DFT results

According to r²SCAN+D3(BJ)-ATM, the neutral In self-interstitial (In_i) in In8P4As3Sb (P3m1) (48 atoms per supercell, pure elements as reference) has a formation enthalpy of 2.25 eV.